First-principles data

Q: What does r²SCAN with semicore states give for an O atom (bonded to 1 In, 1 Ga and 1 Zn at 1.81 to 2.10 Å) in amorphous InGaZnO<sub>4</sub> (no defects, quench #5) (remark: such values missed their lab check; a learned potential made the glass)?
A: The ¹⁷O quadrupole coupling constant (C_Q) is 5.81 MHz.